{"formula": "(331) Ni₂MoTa₃N surface", "sg": "Fd-3m, #227", "case": "no spin", "xc": "r²SCAN", "surface energy per unit area [J/m2]": 3.08}
{"formula": "HfSc₂AgSr₂Ba₂LiO₈Te₂", "sg": "I-4m2, #119", "xc": "HSE06", "computed smallest direct gap [eV]": 2.97, "computed Eg^SOC [eV]": 2.70}
{"formula": "Zr10Pb3B16", "sg": "P3m1", "xc": "r²SCAN", "atomic volume [Å³/atom]": 12.8}
{"formula": "Zr6GeN2Te", "sg": "Pmmn", "xc": "r²SCAN", "rigidity modulus [GPa]": 85, "E [GPa]": 216}
{"formula": "InAu₂", "sg": "I4/mmm, #139", "xc": "r²SCAN", "rigidity modulus [GPa]": 11, "E [GPa]": 31}
{"formula": "K₃PO₄", "sg": "Pnma, #62", "xc": "HSE06", "computed smallest direct gap [eV]": 5.82}
{"formula": "Ce₂Sr₅O₈", "sg": "Cmcm, #63", "xc": "r²SCAN", "remark": "the magnetic order is undecided", "magnetic moment per atom [μ_B/atom]": 0.13}
{"formula": "TaZn₂Ag₃O₆", "sg": "C2/m, #12", "xc": "r²SCAN", "rigidity modulus [GPa]": 32, "E [GPa]": 88}